First-principles data

crystal & symmetry & theory & remark & lattice constant c [Å] \\
\hline
Cs$_{2}$CAs$_{2}$ & I4/mmm, #139 & PBEsol & doubtful & 10.28 \\